First-principles data

When AuCuGe₂La (I4̄m2) is calculated with PET-OMat-S (machine-learned potential) (remark: without LO-TO splitting), the highest phonon wavenumber at q = 0 (without LO–TO splitting) is 230 1/cm.
When CrB-type BV is calculated with AM05 (remark: without LO-TO splitting), the highest phonon wavenumber at q = 0 (without LO–TO splitting) is 813 1/cm.
When Br₅CrLi₂O (Cm) is calculated with revPBE0 (remark: doubtful: it relaxed to a cell whose proportions differ from the given one's by over 8%; without LO-TO splitting), the highest phonon wavenumber at q = 0 (without LO–TO splitting) is 1141 1/cm.
We ran PET-MAD-S 1.6+D3(BJ) (machine-learned potential) on Fr2CdH4 (I4/mmm) (remark: doubtful: it relaxed to a cell whose proportions differ from the given one's by over 8%; without LO-TO splitting) and found that its highest phonon wavenumber at q = 0 (without LO–TO splitting) is 1184 1/cm.
When AsBaCdH (P4/nmm) (using the BaMgAsH cell parameters) is calculated with PBEsol (remark: without LO-TO splitting), the highest phonon wavenumber at q = 0 (without LO–TO splitting) is 782 1/cm.
When Ca₅MgS₆ (C2/m) is calculated with r2SCAN+D3(BJ)-ATM (remark: without LO-TO splitting), the highest phonon wavenumber at q = 0 (without LO–TO splitting) is 294 1/cm.
We ran EAM (force field) on AgAuPt₂ (P2/m) (-1% (001) biaxial strain) (remark: without LO-TO splitting) and found that its highest phonon wavenumber at q = 0 (without LO–TO splitting) is 201 1/cm.
We ran r2SCAN+D4 on ordered BaTe₀.₂₅Se₀.₇₅ (R3̄m) (remark: without LO-TO splitting) and found that its highest phonon wavenumber at q = 0 (without LO–TO splitting) is 159 1/cm.
We ran PET-OMat-S (machine-learned potential) on In₂Pt₃W (P4/mmm) (remark: without LO-TO splitting) and found that its highest phonon wavenumber at q = 0 (without LO–TO splitting) is 154 1/cm.
When Sc₂Sn (P6₃/mmc) is calculated with HSE06 (remark: without LO-TO splitting), the highest phonon wavenumber at q = 0 (without LO–TO splitting) is 247 1/cm.
We ran HSE06 on Ag₄Al (Immm) (10 GPa) (remark: without LO-TO splitting) and found that its highest phonon wavenumber at q = 0 (without LO–TO splitting) is 243 1/cm.
When Ga2Al3P4As (Imm2) is calculated with HSE06 (remark: without LO-TO splitting), the highest phonon wavenumber at q = 0 (without LO–TO splitting) is 471 1/cm.